CaMn(HAsO4)2·2H2O (P-1): calculated and measured properties

Density: measured: 3.05 g/cm³ (fluckite, measured specific gravity) | calculated: r2SCAN+U+rVV10 3.18 g/cm³